Crystal; Space group; Case; Functional; Remark; Result
Sr2CaZn6; P6/mmm; -; r2SCAN; -; electronic DOS at the Fermi energy 0.67 per eV per atom
Pt9In2Bi; P4/mmm; -; r2SCAN; -; "interband ε2 at 0.5 eV 21; interband ε2 at 0.75 eV 28; interband ε2 at 1 eV 33; interband ε2 at 1.25 eV 47; interband ε2 at 1.5 eV 46; interband ε2 at 2 eV 40"
FeRh5Zn4; P4/mmm; -; r2SCAN; -; "modulus of rigidity (G) 88.0 GPa; Young's modulus (Y) 230 GPa; Poisson ratio (ν) 0.31; ρ_calc 10.4 g/cm³; bulk modulus −V(∂P/∂V) 200 GPa; universal anisotropy factor AU 0.55"
ZrTi2ZnC; P4/mmm; -; r2SCAN; -; "bare conduction-electron plasma energy Ep 2.25 eV; lowest-energy plasmon 9.41 eV; solar absorptance of an opaque sample 50 %; light transmittance τv of a 10 nm layer 20 %; mean imaginary part of the interband dielectric function from 800 to 2500 nm 19"
LaRu2Al10; Cmcm; -; r2SCAN; -; "bare conduction-electron plasma energy Ep 2.24 eV; minimum unscreened plasma energy over polarizations 2.09 eV; lowest-energy plasmon 16.12 eV; solar absorptance of an opaque sample 43 %; light transmittance τv of a 10 nm layer 13 %; hyperbolic bandwidth 0.00 eV"
Mn2CrSbO6; P21/c; -; r2SCAN+U; -; "electron DOS mass mde 1.4 m_0; electron effective density of states (Nc) at 300 K 4.3e+19 per cm³; energy separation to the next conduction band of the same spin 0.00 eV; effective mass of a hole (m*h) 3.7 m_0; valence band DOS mass 5.4 m_0; effective valence band density of states (300 K) 3.2e+20 per cm³"
Sr2Pd6SnB; R-3m; -; r2SCAN; metallic, and in good metals electrons carry most of the heat; "ratio of bulk modulus to shear modulus 2.80; longitudinal speed of sound 4.22 km s⁻¹; transverse elastic wave velocity vt 2.08 km s⁻¹; vm 2.33 km s⁻¹; Debye temperature 258 K; glass limit of κ_lat 0.64 W/m-K"
MoPd5Cu4; P4/mmm; -; r2SCAN; -; "interband ε2 at 0.5 eV 86; interband ε2 at 0.75 eV 71; interband ε2 at 1 eV 45; interband ε2 at 1.25 eV 36; interband ε2 at 1.5 eV 24; interband ε2 at 2 eV 21"
NaBiCrMoO8; I-4; -; r2SCAN; -; "Mo 4d orbital occupancy per atom 3.4; normalized first moment of the occupied Mo 4d projected density of states about the VBM -3.87 eV; O 2p orbital occupancy per atom 4.8; normalized first moment of the occupied O 2p projected density of states about the VBM -2.33 eV"
CaLa2I6; C2/m; -; r2SCAN+rVV10; -; "zz component of the Ca electric-field-gradient tensor in its principal axis system -0.38 ×10²¹ V/m²; ηQ(Ca) 0.87; Ca quadrupolar coupling constant CQ (absolute value) 0.373 MHz; highest Ca NQR frequency 0.073 MHz; zz component of the La electric-field-gradient tensor in its principal axis system -2.24 ×10²¹ V/m²; ηQ(La) 0.93"
Pb2SnAs2S6; P-3; -; r2SCAN+rVV10; -; energy spacing of the two uppermost valence bands 1.14 eV
CaMg2Zn2Sn2; R-3m; -; r2SCAN; -; "bare plasma frequency ωpl 3.45 eV; root-mean-square Fermi velocity 7.74 ×10⁵ m/s; ρλ 34.1 ×10⁻¹⁶ Ω m²; lowest plasma frequency ωp 2.56 eV; maximum plasma energy ħω_p 3.82 eV; ρλ product along the best axis 29.0 ×10⁻¹⁶ Ω m²"
Mg2NiI6; P-31m; -; r2SCAN+U+rVV10; -; "conduction-band effective mass parallel to the ab plane 8.4 m_0; electron effective mass along [001] 40 m_0"
Y6GaP2S3; C2/m; -; r2SCAN; -; "average Bader volume of Y 15.5 Å³; average Bader volume of Ga 32.4 Å³; average Bader volume of P 30.2 Å³; average Bader volume of S 28.4 Å³"
LaMg3As3; Pnma; -; r2SCAN shifted to the HSE06 gap; -; "calculated optical absorption onset relative to Eg 0.73 eV; direct absorption edge (α = 10 μm⁻¹) 2.21 eV; direct absorption coefficient at 589 nm 7.1 per μm; ideal solar conversion efficiency of a 0.5 micron thick PV cell without phonon-assisted absorption 17.0 %"
V6Cr5Al; Immm; -; r2SCAN; -; "stiffness coefficient c44 45.8 GPa; stiffness coefficient c55 82.3 GPa; stiffness coefficient c66 47.1 GPa"
Co2RuGa4; I4/mmm; -; r2SCAN; -; "shortest Co–Ga distance 2.50 angstrom; shortest Ru–Ga distance 2.50 angstrom"
Ag2TaV2Se6; C2/m; -; r2SCAN; -; formation energy -0.7 eV/atom
Tl2BaIrO6; Pmn21; -; r2SCAN; -; volume 15 Å^3/atom
Rb4Ce3PuS8; R-3m; -; r2SCAN+rVV10; -; "local magnetic moment on Ce 1.00 μB; local magnetic moment on Pu 4.75 μB"
Na4EuGe2Te6; C2; 151Eu Mössbauer spectrum; r2SCAN+rVV10; -; "δIS (Eu, rel. to EuF3) -11.2 mm/s; europium nuclear quadrupole coupling e²Qq -2.75 mm/s; zz component of the Eu electric-field-gradient tensor in its principal axis system -2.18 ×10²¹ V/m²; ηQ(Eu) 0.01"
AgZnAl6; Amm2; -; r2SCAN; -; "real dielectric function ε1(633 nm) -35; ε2 at 633 nm 28"
YRhPtSi2; P4/nmm; -; r2SCAN; -; "modulus of rigidity (G) 75.0 GPa; Young's modulus (Y) 196 GPa; Poisson ratio (ν) 0.31; ρ_calc 8.79 g/cm³; bulk modulus −V(∂P/∂V) 171 GPa; universal anisotropy factor AU 0.10"
LiSc2Ir; Fm-3m; -; r2SCAN; -; "real dielectric function ε1(633 nm) 5.1; ε2 at 633 nm 13"